First-principles data

We ran DD-PBE0 on HSE06 geometries on the point defect V$_\text{Zr}$ in ordered Hf$_{0.5}$Zr$_{0.5}$O$_2$ (space group Pc) (polar orthorhombic polymorph, (001) planes occupied alternately by hafnium and zirconium, defect with net charge -3, electron spin 1/2 and symmetry close to C1) (remark: this charge is never the stable one) and found that its spin population summed over all Hf atoms is 0.00 electrons, its spin population summed over all O atoms is 1.02 electrons and its spin population summed over all Zr atoms is -0.02 electrons.

When the (Si$_\text{Hf}$ + O$_\text{i}$) complex in monoclinic hafnium oxide (space group P2$_1$/c) (+1 charge state, S = 1/2, symmetry close to C1) is calculated with DD-PBE0 on HSE06 geometries, the spin population summed over all Hf atoms is 0.00 electrons, the spin population summed over all O atoms is 1.01 electrons and the spin population summed over all Si atoms is -0.01 electrons.

When the (V$_\text{O}$ + V$_\text{O}$) complex in HfSiO$_4$ (hafnium silicate) (space group I4$_1$/amd) (-3 charge state, S = 1/2, symmetry close to C1) is calculated with PBEsol on HSE06 geometries, the spin population summed over all Hf atoms is 0.61 electrons, the spin population summed over all O atoms is 0.24 electrons and the spin population summed over all Si atoms is 0.14 electrons.

We ran PBEsol on HSE06 geometries on the point defect Hf$_\text{Si}$ in beta-silicon nitride (charge state -1, total spin 1/2, point group approx. Cs) and found that its spin population summed over all Hf atoms is 0.34 electrons, its spin population summed over all N atoms is 0.32 electrons and its spin population summed over all Si atoms is 0.34 electrons.